1. ZrVC2(11-20) surface in R-3m, #166, 9.3 Å thick layer: DFT-r2SCAN E_vac − EF 3.32 eV
2. chalcostibite CuSbS2(100) surface, 9.0 Å thick layer: DFT-r2SCAN VBM depth below vacuum 5.10 eV [experimental value: CuSbS2 (Pnma): ionisation energy 4.98 eV (XPS)]
3. CdGa2O4 spinel, N_O, 12.5% N doping: DFT (LDA) net spin magnetisation per cell 1 Bohr magnetons, largest atomic spin magnetic moment 0.614 Bohr magnetons
4. tetragonal rutile SnO2(101) surface, 10.8 Å thick layer: DFT-PBE CBM depth below vacuum 6.61 eV [experimental value: SnO2 (P42/mnm): electron affinity 4.8 eV]